Hf(NMe2)4 adsorbed on amorphous HfO2 with 6.7 OH per nm² (associative (non-dissociative) adsorption at 0.84 nm⁻²) was studied in ωB97M-V//r2SCAN+rVV10 (remark: not checked against measurements; one small patch, and a learned potential made the glass; at best metastable, as a reacted form is lower in r2SCAN+rVV10; a bond of the surface opens), where its adsorption energy (negative if bound) equals -2.24 eV.

Within HSE06-D3//r2SCAN+rVV10, SiH2I2 adsorbed on α-cristobalite SiO2(101) with 2.4 OSiMe3 and 2.4 OH per nm² (coverage 0.61 per nm², intact) (remark: not checked against measurements; one of several forms of this termination) is found to have an adsorption energy (negative if bound) of -0.66 eV.

SiH3(NiPr2)-adsorbed hydroxylated α-Al2O3 (0001) surface, 15.3 bridging OH groups/nm² (associative (non-dissociative) adsorption at 0.73 nm⁻²) was studied in HSE06-D3//r2SCAN+rVV10 (remark: not checked against measurements), where its adsorption energy (negative if bound) equals -0.74 eV.

Within RPBE-D3//r2SCAN+rVV10, NH3 on Si(111) terminated by one Cl atom per surface Si atom (associative (non-dissociative) adsorption at 0.87 nm⁻²) (remark: not checked against measurements) is found to have an adsorption energy (negative if bound) of -0.13 eV.